We ran CCSD(T)//ωB97X-D3(BJ) on gaseous CHCl2Br (name: bromodichloromethane) and found that its vertical ionization energy is 10.91 eV and its adiabatic ionization energy is 10.63 eV. We ran B2GP-PLYP-D3(BJ)//ωB97X-D3(BJ) on gaseous RhCp(C2H4)2 (name: (cyclopentadienyl)bis(ethylene)rhodium) (remark: not checked against measurements) and found that its vertical ionization energy is 7.39 eV and its adiabatic ionization energy is 7.02 eV. We ran B2GP-PLYP-D3(BJ)//ωB97X-D3(BJ) on gaseous GaMe2Br (name: bromodimethylgallium) and found that its vertical ionization energy is 9.73 eV. We ran CCSD(T)//ωB97X-D3(BJ) on gaseous AlCl(OH2) (name: aquachloroaluminium) (remark: not checked against measurements) and found that its vertical ionization energy is 8.42 eV, its adiabatic ionization energy is 7.59 eV, its AEA to a weakly bound anionic complex of fragments is 0.24 eV and its VDE of the anion (dissociated into weakly bound fragments) is 0.68 eV. When gaseous AsHBr (name: bromohydridoarsenic) is calculated with CCSD(T)//ωB97X-D3(BJ) (remark: not checked against measurements), the vertical ionization energy is 8.77 eV, the adiabatic ionization energy is 8.72 eV, the EA_vert is 1.48 eV, the adiabatic electron affinity (AEA) is 1.64 eV and the vertical detachment energy (VDE) of the anion is 1.69 eV. We ran r2SCAN-D4//ωB97X-D3(BJ) on gaseous GeMe2F2 (name: difluorodimethylgermane) (remark: not checked against measurements) and found that its vertical ionization energy is 10.83 eV and its adiabatic ionization energy is 10.25 eV. We ran ωB97M-V//ωB97X-D3(BJ) on gaseous TeBr (name: tellurium monobromide) (remark: not checked against measurements) and found that its vertical ionization energy is 8.76 eV, its adiabatic ionization energy is 8.72 eV, its EA_vert is 2.19 eV, its adiabatic electron affinity (AEA) is 2.32 eV and its vertical detachment energy (VDE) of the anion is 2.37 eV. We ran PBE0-D3(BJ)//ωB97X-D3(BJ) on gaseous Ti(OMe) (name: methoxotitanium) (remark: not checked against measurements; a ground state's spin is unsure) and found that its vertical ionization energy is 6.27 eV, its adiabatic ionization energy is 6.11 eV, its EA_vert is 0.55 eV and its adiabatic electron affinity (AEA) is 0.61 eV. When gaseous CoCl2(NH2) (name: amidodichlorocobalt) is calculated with r2SCAN-D4//ωB97X-D3(BJ) (remark: not checked against measurements), the vertical ionization energy is 9.54 eV, the adiabatic ionization energy is 9.49 eV, the EA_vert is 2.62 eV and the adiabatic electron affinity (AEA) is 2.84 eV. We ran ωB97M-V//ωB97X-D3(BJ) on gaseous FeF(CO)3 (name: tricarbonylfluoroiron) (remark: not checked against measurements; a ground state's spin is unsure) and found that its vertical ionization energy is 8.05 eV and its adiabatic ionization energy is 7.37 eV. When gaseous PdCp (name: (cyclopentadienyl)palladium) is calculated with r2SCAN-D4//ωB97X-D3(BJ) (remark: not checked against measurements; a structure keeps a stray imaginary mode), the vertical ionization energy is 6.72 eV, the adiabatic ionization energy is 6.71 eV, the EA_vert is 0.82 eV and the adiabatic electron affinity (AEA) for forming the rearranged anion is 1.36 eV. When gaseous TiF2Cl2 (name: dichlorodifluorotitanium) is calculated with PBE0-D3(BJ)//ωB97X-D3(BJ), the vertical ionization energy is 11.98 eV. We ran B2GP-PLYP-D3(BJ)//ωB97X-D3(BJ) on gaseous SbH2Ph (name: dihydrido(phenyl)antimony) (remark: not checked against measurements) and found that its vertical ionization energy is 9.04 eV and its adiabatic ionization energy is 8.29 eV. We ran CCSD(T)//ωB97X-D3(BJ) on gaseous ScCl2(SMe) (name: dichloro(methanethiolato)scandium) (remark: not checked against measurements) and found that its vertical ionization energy is 9.60 eV, its adiabatic ionization energy is 8.99 eV, its EA_vert is 1.27 eV, its adiabatic electron affinity (AEA) is 1.49 eV and its vertical detachment energy (VDE) of the anion is 1.74 eV. When gaseous Mo(NtBu) (name: (tert-butylimido)molybdenum) is calculated with PBE0-D3(BJ)//ωB97X-D3(BJ) (remark: not checked against measurements; a ground state's spin is unsure), the vertical ionization energy is 5.67 eV, the adiabatic ionization energy is 5.66 eV, the EA_vert is 0.49 eV and the adiabatic electron affinity (AEA) is 0.86 eV. When gaseous WOCl4 (name: tetrachlorooxotungsten) is calculated with PBE0-D3(BJ)//ωB97X-D3(BJ) (remark: not checked against measurements), the vertical ionization energy is 10.79 eV, the adiabatic ionization energy is 10.24 eV, the EA_vert is 3.37 eV, the adiabatic electron affinity (AEA) is 3.57 eV and the vertical detachment energy (VDE) of the anion is 3.80 eV. We ran ωB97M-V//ωB97X-D3(BJ) on gaseous CuEt (name: ethylcopper) (remark: not checked against measurements) and found that its vertical ionization energy is 8.28 eV, its adiabatic ionization energy is 8.02 eV, its EA_vert is 0.25 eV, its adiabatic electron affinity (AEA) is 0.31 eV and its vertical detachment energy (VDE) of the anion is 0.33 eV. We ran ωB97M-V//ωB97X-D3(BJ) on gaseous SiCl3(acac) (name: (acetylacetonato)trichlorosilane) (remark: not checked against measurements) and found that its vertical ionization energy is 9.86 eV, its IE_ad (cation made up of loosely associated fragments) is 8.80 eV, its EA_vert is 0.99 eV, its adiabatic electron affinity (AEA) is 1.58 eV and its vertical detachment energy (VDE) of the anion is 2.04 eV. We ran CCSD(T)//ωB97X-D3(BJ) on gaseous CdI2 (name: cadmium diiodide) and found that its vertical ionization energy is 9.51 eV. When gaseous TiCp(OH) (name: (cyclopentadienyl)(hydroxo)titanium) is calculated with PBE0-D3(BJ)//ωB97X-D3(BJ) (remark: not checked against measurements), the vertical ionization energy is 6.18 eV and the adiabatic ionization energy is 6.06 eV. We ran r2SCAN-D4//ωB97X-D3(BJ) on gaseous WF5(OH) (name: pentafluoro(hydroxo)tungsten) (remark: not checked against measurements) and found that its vertical ionization energy is 13.14 eV, its adiabatic ionization energy is 11.77 eV, its EA_vert is 1.64 eV, its adiabatic electron affinity (AEA) is 2.31 eV and its vertical detachment energy (VDE) of the anion is 2.90 eV. We ran B2GP-PLYP-D3(BJ)//ωB97X-D3(BJ) on gaseous AsCl2 (name: arsenic dichloride) (remark: not checked against measurements) and found that its vertical ionization energy is 8.70 eV, its adiabatic ionization energy is 8.60 eV and its EA_vert is 1.46 eV. We ran B2GP-PLYP-D3(BJ)//ωB97X-D3(BJ) on gaseous AsF2Br (name: bromodifluoroarsine) and found that its vertical ionization energy is 11.19 eV. When gaseous RuO3F2 (name: difluorotrioxoruthenium) is calculated with PBE0-D3(BJ)//ωB97X-D3(BJ) (remark: not checked against measurements), the vertical ionization energy is 12.86 eV, the adiabatic IP (cation undergoes rearrangement) is 10.23 eV, the EA_vert is 4.67 eV, the adiabatic electron affinity (AEA) is 4.93 eV and the vertical detachment energy (VDE) of the anion is 5.14 eV. We ran ωB97M-V//ωB97X-D3(BJ) on gaseous HfBr4 (name: hafnium tetrabromide) (remark: not checked against measurements) and found that its vertical ionization energy is 10.88 eV, its adiabatic ionization energy is 10.46 eV, its EA_vert is 0.95 eV, its adiabatic electron affinity (AEA) is 1.38 eV and its vertical detachment energy (VDE) of the anion is 2.27 eV. We ran B2GP-PLYP-D3(BJ)//ωB97X-D3(BJ) on gaseous ZnMe(iPr) (name: isopropyl(methyl)zinc) and found that its vertical ionization energy is 8.58 eV. We ran ωB97M-V//ωB97X-D3(BJ) on gaseous Te(OMe)2 (name: dimethoxotellurium) (remark: not checked against measurements) and found that its vertical ionization energy is 8.27 eV, its adiabatic ionization energy is 7.97 eV, its adiabatic electron affinity (AEA) is 1.16 eV and its vertical detachment energy (VDE) of the anion is 2.79 eV. We ran r2SCAN-D4//ωB97X-D3(BJ) on gaseous WO2Cl (name: chlorodioxotungsten) (remark: not checked against measurements) and found that its vertical ionization energy is 10.03 eV, its adiabatic ionization energy is 9.42 eV, its EA_vert is 2.19 eV, its adiabatic electron affinity (AEA) is 2.35 eV and its vertical detachment energy (VDE) of the anion is 2.46 eV. We ran PBE0-D3(BJ)//ωB97X-D3(BJ) on gaseous N2F2 (name: difluorodiazene) and found that its vertical ionization energy is 13.74 eV and its adiabatic ionization energy is 12.37 eV. When gaseous Ru(acac) (name: (acetylacetonato)ruthenium) is calculated with PBE0-D3(BJ)//ωB97X-D3(BJ) (remark: not checked against measurements; a ground state's spin is unsure), the vertical ionization energy is 6.47 eV, the adiabatic ionization energy is 6.40 eV, the EA_vert is 0.33 eV and the adiabatic electron affinity (AEA) is 0.69 eV. We ran r2SCAN-D4//ωB97X-D3(BJ) on gaseous In(dmae) (name: (2-dimethylaminoethoxo)indium) (remark: not checked against measurements) and found that its vertical ionization energy is 7.51 eV and its adiabatic ionization energy is 7.39 eV. We ran B2GP-PLYP-D3(BJ)//ωB97X-D3(BJ) on gaseous Mo(CO)3(PMe3) (name: tricarbonyl(trimethylphosphine)molybdenum) (remark: not checked against measurements) and found that its vertical ionization energy is 7.58 eV, its adiabatic ionization energy is 7.22 eV, its EA_vert is 0.95 eV, its adiabatic electron affinity (AEA) is 1.09 eV and its vertical detachment energy (VDE) of the anion is 1.19 eV.